Computed values

[RPBE on r²SCAN+rVV10 geometries] ferroelectric Pca2_1 Hf0.5Zr0.5O2(001) film sandwiched between O-terminated IrO2(100) electrodes under short-circuit conditions, 8 cation planes thick, ordered alloy, rutile IrO2 strained to fit the film, abrupt single-domain model, polarization counted from cubic fluorite, with 1/2 O added for each outermost cation at its top interface, polarized toward the top interface (remark: the same calculation in HSE06 missed its lab check; an electrode reconstructed): electron Schottky barrier height with polarization pointing away from the interface = 3.32 eV, electron barrier height for polarization directed toward the interface = 4.01 eV, E_F − E_V at the interface that the polarisation points away from = 0.88 eV, hole barrier height for polarization directed toward the interface = 0.19 eV
[PBEsol with a finer k-mesh on r²SCAN+rVV10 geometries] a shorted capacitor of tetragonal (P42/nmc) HfO2 (100) between Ru(0001) electrodes, 8 cation planes thick, clamped to the polar phase's lattice, pseudocubic indices, fourfold axis in the plane along the polar phase's long axis, hcp Ru strained to fit the film, abrupt single-domain model (remark: the same calculation in HSE06 missed its lab check; the electrode is strained by up to 6.4%; the film's middle turned polar): average electron Schottky barrier of the top and bottom interfaces = 1.97 eV, p-type SBH (average of both contacts) = 2.36 eV